Simulation summary

Calculations on a (010)-oriented surface of orthorhombic MgZnO₂ (Cmmm, No. 65) (slab thickness = 7.8 Å) with rigid-ion Morse (force field) yield a surface energy of 2.9 J/m². Calculations on the (11-20) surface of Ga2Al2P3As (R3m) (9.8 Å film) with PBE yield a surface energy of 0.8 J/m².